First-principles data

crystal & system & theory & remark & smallest-magnitude principal component of A(²⁷Al) [MHz] & principal ²⁷Al hyperfine coupling of second-largest magnitude [MHz] & ²⁷Al principal hyperfine constant Aii (largest in magnitude) [MHz] \\
\hline
theta-aluminum oxide & aluminum–oxygen divacancy (VAl–VO), charge +1, spin 1, on the Al site with 4 O at a mean 1.77 Å and the O site with 3 Al at a mean 1.83 Å, about C1 symmetry, nucleus: Al with 4 O at 1.76 to 1.79 Å, 6.04 Å from the atom with the most spin & HSE06 & the isotropic part lacks core polarization & -6.98 & -8.02 & -8.48 \\